{"formula": "tetragonal Mn5Fe3Co4Sn2Si2", "sg": "I-42m", "xc": "hybrid DFT (HSE06)", "remark": "doubtful: the cell isn't fully relaxed", "mean atomic volume [Å³/atom]": 13.9}
{"formula": "monoclinic PbSnMgSe3", "sg": "C2", "xc": "hybrid DFT (HSE06)", "mean atomic volume [Å³/atom]": 25.9}